DFT results

B3PW91 run on Ca3C3Cl2 [Cmcm], Sc_Ca defect (8-fold site), 1 of 12 replaced finished: calculated HOMO-LUMO energy gap ΔE_HL = 1.371 eV, total spin magnetic moment of the cell = 1 μB, maximum atom-resolved spin moment = 0.422 μB
HISS run on MgCu2SnTe4 [P-42m], neutral V_Sn defect, 32 atoms/cell finished: mean density of states in a window of roughly ±0.4 eV centred on E_F = 0.340 states/eV per atom
MEAM (force field) run on Mn2FeNi [Cm] finished: volume = 11.9 Å³/atom
PBEsol run on Na7Ag5Sb4O16 [P2] finished: hole effective mass (harmonic mean over directions) = 1.708 m₀
HSE06 run on Ta2Mn3Ge [R-3m], neutral V_Ge defect, 24 atoms/cell finished: mean density of states in a window of roughly ±0.4 eV centred on E_F = 0.536 states/eV per atom, DOS spin polarization near E_F = -16.56 %, total spin magnetic moment of the cell = 26.47 μB, maximum atom-resolved spin moment = 3.254 μB
HSE06 run on (0001)-oriented Cs2TaBr6 surface [P-3m1], 12.5 Å thick film finished: WF = 3.35 eV
r2SCAN run on La2Ni2GeSi [P-6m2], Co substituting for Ni (next to 3 Ge), 1 in 8 finished: a = 4.077 Å, c lattice constant = 8.707 Å, mean distance between the dopant and its 3 nearest neighbours = 2.325 Å, relative change in volume per atom = -0.206 %
PBEsol run on AlS [Pnnm] finished: volume = 22.6 Å³/atom
mBEEF run on (100)-oriented ScGeO surface [P4/nmm], 5.5 Å thick film (remark: doubtful) finished: mean density of states in a window of roughly ±0.2 eV centred on E_F = 0.216 states/eV per atom
GAM run on Mg3Zr2TaZn3Sn3 [P-1] finished: volume = 19.3 Å³/atom
r2SCAN run on (010)-oriented In2Al2PSb3 surface [Cm], 4.4 Å thick film finished: IP = 5.36 eV
PBEsol run on (010)-oriented PbCl2-type europium(II) chloride surface, 6.6 Å thick film finished: magnetic moment per atom = 2.33 μB per atom
HSE06 run on pyrochlore calcium pyrotantalate, Fe_Ta defect, 1 of 8 replaced (remark: doubtful: it includes the strain energy of another functional's geometry) finished: energy of substitution = 8.49 eV
PBEsol run on (11-20)-oriented PtNi6 surface [R-3m], 3.8 Å thick film finished: surface energy per unit area = 2.47 J/m²
r²SCAN+D3(BJ) run on CdI2 [R-3m], sheet, 4 layers finished: average electron effective mass = 0.55 m₀
HSE06 run on ScPt2In, (110)-cut slab, thickness ~7 Å, Cd replacing the outermost In atoms finished: calculated band gap = 0.00 eV
SevenNet-0 (machine-learned potential) run on CaLa2RhS4O2 [P-1] finished: bulk modulus B_0 = 63 GPa
MACE-MPA-0 (machine-learned potential) run on MgAlInSnO6 [R3] finished: single-crystal elastic constant C44 = 72.21 GPa, maximum zone-centre phonon frequency ω_max of the modelled cell = 646.0 cm^-1, energy of mixing ΔE_mix (reference states: MgIn2SnO6 and MgAl2SnO6, both in space group R3) = 8.593 meV per atom, Poisson's ratio from the Hill-averaged bulk and shear moduli = 0.292, v_L (polycrystal) = 7.027 km/s, isotropic aggregate V_S = 3.808 km/s
HSE06 run on (11-20)-oriented ordered ScSe0.5S0.5 surface [P63/mmc], 5.5 Å thick film finished: calculated band gap = 0.00 eV
HISS run on (110)-oriented AuO surface [P21/c], 10.9 Å thick film (remark: doubtful: it includes the strain energy of another functional's geometry) finished: surface energy per unit area = 1.32 J/m²
r2SCAN run on Pt2GaSi [P21/m], neutral V_Si defect, 32 atoms/cell finished: mean density of states in a window of roughly ±0.4 eV centred on E_F = 0.289 states/eV per atom
r2SCAN run on Lu2Ge2O7 (lutetium pyrogermanate) [C2/m] finished: enthalpy of formation = -2.81 eV/atom
HISS run on W2B [I4/mcm], F substituting for B, 1 in 8 finished: mean density of states in a window of roughly ±0.4 eV centred on E_F = 0.448 states/eV per atom
HSE06 run on (100)-oriented TiTa2NbC4 surface [I-4m2], 4.4 Å thick film finished: calculated band gap = 0.00 eV
SCAN+rVV10 run on (001)-oriented Ba5Sb4 surface [Cmce], 18.0 Å thick film finished: IP = 2.61 eV
MS1 run on Hf2Nb2WC5 [R3m], P_C defect (next to 6 Hf), 1 of 20 replaced finished: mean density of states in a window of roughly ±0.4 eV centred on E_F = 0.268 states/eV per atom
LDA run on CdCl2-type cobalt chloride finished: magnetic moment per atom = 1.00 μB per atom
HSE06 run on LuHf2In5 [Cmmm] finished: volume = 22.7 Å³/atom
PBEsol run on CeTiGe [I4/mmm], (100) surface, 8.0 Å film finished: WF = 3.05 eV
PBEsol run on HgGa2S2Se2 [C2], As_Se defect, 10% As-doped finished: total spin magnetic moment of the cell = 1 μB, maximum atom-resolved spin moment = 0.333 μB
PBEsol run on CoB [I41/amd] finished: a = 2.916 Å, c lattice constant = 14.30 Å
LDA run on rocksalt chromium nitride, Ir_Cr defect, 1 of 16 replaced (remark: not the ground state; doubtful: it includes the strain energy of another functional's geometry) finished: energy of substitution = 3.80 eV